Computed values

crystal; space group; method; computed band-gap energy [eV]
V4CN; P-3m1; r2SCAN+SOC; 0.00
MgAu3; I4/mmm; DFT (PBEsol); 0.00